DFT results

1. ordered Sr0.75Ca0.25HfO3 in No. 6, H-for-O substitution (HO) (site 2 of 8), substitution level 1/24: r²SCAN calculated maximum bandgap in the neighbourhood of the Fermi energy 4.873 eV, calculated highest occupied to lowest unoccupied eigenvalue gap 0.000 eV
2. SrMg6La5, (001)-cut slab, around 8 Å thick, {110} surface in the parent cubic setting: r²SCAN calculated bandgap 0.00 eV
3. Ca2ScBiO6 in No. 14, Sn-for-Bi substitution (SnBi), substitution level 1/4: r²SCAN substitution energy -0.73 eV
4. Ag2CrGaO4 in No. 12, neutral missing Ag atom (VAg), supercell of 32 atoms: r²SCAN average outward movement of the atoms coordinating the defect site 0.046 angstrom, maximum atomic displacement in the host lattice 0.069 angstrom
5. HfGeN2O in No. 9, (0 1 0) facet, 9.3 Å thin film: HSE03 (remark: doubtful: the cells may differ in a second way, such as a distortion that only some of them made, so their differences needn't come from the stated change) E_vac − E_VBM 4.99 eV
6. TiAu4 in No. 12, Li-for-Ti substitution (LiTi), substitution level 1/6: r²SCAN electronic DOS in a window of about ±0.4 eV centered on the Fermi energy 0.372 states/eV per atom
7. ordered ZrPtSn0.25Ge0.25Si0.5 in No. 6: r²SCAN bulk elastic modulus 158 GPa
8. Ti3Pt5 in No. 123, (1 1 0) facet, 11.7 Å thin film: HSE WF 4.48 eV
9. Ca2Au4Zn3Sn in No. 115: HSE electronic DOS in a window of about ±0.4 eV centered on the Fermi energy 0.316 states/eV per atom
10. ordered Sr2Si0.5Ge0.5O4 in No. 65: HSE cell volume per atom 12.5 Å³ per atom
11. Ba2SrAu2Zn2As4 in No. 12: GGA-PBEsol cell volume per atom 24.8 Å³ per atom
12. ScTiAg4 in P4/mmm: HSE electronic DOS in a window of about ±0.4 eV centered on the Fermi energy 0.315 states/eV per atom, spin polarisation of the electronic states near the Fermi level 3.03 %, largest local magnetic moment (spin contribution) 0.979 μ_B
13. PdIn in No. 221, Bi-for-Pd substitution (BiPd), substitution level 1/16: GGA-PBEsol electronic DOS in a window of about ±0.4 eV centered on the Fermi energy 0.336 states/eV per atom
14. PdAuNiSn2 in P3m1: DFT-LDA (remark: doubtful: it includes the strain energy of another functional's geometry) formation energy -0.21 eV/atom
15. ordered Ge0.125Si0.875 in No. 1, Sb-for-Si substitution (SbSi) (site 6 of 14), substitution level 1/28: vdW-DF3-opt1 (remark: doubtful: it includes the strain energy of another functional's geometry) substitution energy 0.94 eV
16. BaNiCu2 in No. 166: GGA-PBEsol bulk elastic modulus 65 GPa